Calculated properties

Sc-Cu-Ag compound Sc3Cu2Ag3 [#189] | DFT (PBEsol) | min. optical phonon freq. at Γ (imag. as negative): 84.16 cm^-1
cesium samarium oxide (CsSmO2) [#166] | MACE-MPA-0 (machine-learned potential) | min. optical phonon freq. at Γ (imag. as negative): 40.16 cm^-1
hafnium tin arsenide (Hf6Sn2As) [#189] | DFT (PBEsol) | min. optical phonon freq. at Γ (imag. as negative): 70.21 cm^-1
Co2In3MnS8 [R-3m] | SevenNet-l3i5 (machine-learned potential) | min. optical phonon freq. at Γ (imag. as negative): 44.15 cm^-1